Cd3Mg2SSe4 (space group R3m), (11-20) facet, 4.2 Å film / HSE06 / surface energy: 0.31 J/m²
CmCl3 (space group P63/m), (10-10) surface, 12.7 Å film / PBEsol / surface energy: 0.13 J/m²
RuMoHf2 (space group P4/mmm), (110) facet, 4.6 Å film / r2SCAN / surface energy: 2.26 J/m²
Pd3Ni7 (space group C2/m), (100) surface, 6.4 Å film / MEAM (force field) / surface energy: 1.85 J/m²
AgKCsSb (space group Ama2), (110) facet, 5.1 Å film / r2SCAN / surface energy: 0.34 J/m²
W2B (space group I4/mcm), (101) facet, 9.0 Å film / PBEsol / surface energy: 3.70 J/m²
Ga4Sc2La (space group Immm), (010) facet, 8.3 Å film / HSE06 (remark: doubtful: it includes the strain energy of another functional's geometry) / surface energy: 1.43 J/m²
PbCa4Te5 (space group I4/mmm), (100) facet, 9.0 Å film / HSE06 / surface energy: 0.53 J/m²
VScO3 (space group Pnma), (001) facet, 7.5 Å film / PBEsol / surface energy: 1.58 J/m²
SnRh2Y (space group P6_3/mmc), (10-10) facet, 11.5 Å film / PBEsol / surface energy: 1.82 J/m²
InPt2Ba2 (space group C2/c), (010) facet, 12.4 Å film / PBEsol / surface energy: 0.86 J/m²
AlIrRuZr (space group F-43m), (110) facet, 6.6 Å film / HSEsol (remark: doubtful: it includes the strain energy of another functional's geometry) / surface energy: 2.82 J/m²
InCu (space group I4/m), (100) facet, 14.1 Å film / SevenNet-0 (machine-learned potential) / surface energy: 0.71 J/m²
Rh5NbZr6 (space group Immm), (001) facet, 20.6 Å film / PET-OMat-S (machine-learned potential) / surface energy: 1.40 J/m²
Zn2Fe (space group I4_1/amd), (001) facet, 16.3 Å film / HSE06 (remark: doubtful: it includes the strain energy of another functional's geometry) / surface energy: 1.53 J/m²
K3Sb2 (space group C2/c), (110) facet, 6.4 Å film / PET-OMAD-S (machine-learned potential) / surface energy: 0.13 J/m²